Computed values

Q: What does r2SCAN give for Zr2Fe7 (C2/m)?
A: The enthalpy of formation is -0.11 eV atom⁻¹.

Q: What does r²SCAN+U give for FeV2O10P2 (P21/c)?
A: The enthalpy of formation is -2.41 eV atom⁻¹.